Q: What does transition-state theory on r²SCAN+rVV10 give for the reaction MoCl5 → MoCl4* + Cl* at a full inhibitor layer of ethanol (bound by EtOH + OH* → C2H5O* + H2O; 5.9 per nm²) on amorphous HfO2 with 6.7 OH per 100 Å² of surface (1.19 nm² supercell, gas pressure 10 Pa) (remark: not checked against measurements; from a constrained structure, not a true saddle; one patch of a glass that a learned potential made; with estimated vibrations)?
A: The log10 of the prefactor of the reaction from the adsorbed state in s⁻¹ (400 °C) is 10.7 and the log10 of the rate constant of the reaction from the adsorbed state in s⁻¹ (400 °C) is 2.4.